{"compound": "SnSr2F8", "space_group": "C2/m", "system": "electrons as charge carriers", "method": "r2SCAN + SOC", "Seebeck coefficient at 300 K and a carrier concentration of 1e+18 cm⁻³ [uV/K]": -458, "Seebeck coefficient at 300 K and a carrier concentration of 1e+19 cm⁻³ [uV/K]": -264, "Seebeck coefficient at 300 K and a carrier concentration of 1e+20 cm⁻³ [uV/K]": -100, "Seebeck coefficient at 300 K and a carrier concentration of 1e+21 cm⁻³ [uV/K]": -24}